Computed values

r2SCAN+rVV10 predicts that tetragonal cadmium tin phosphide (110)/cubic zinc selenide (110) has a work of separation per unit interface area of 1.30 J m-2, a min. cross-interface atomic distance of 2.30 Å and an interfacial dipole shift of -0.09 eV.

r2SCAN+rVV10 gives hexagonal silver cobalt oxide (10-10)/zinc-blende beryllium telluride (110) a work of separation per unit area of 0.95 J m-2, a smallest cross-interface atomic separation of 1.57 Å and an interface dipole potential step ΔV of -0.26 eV.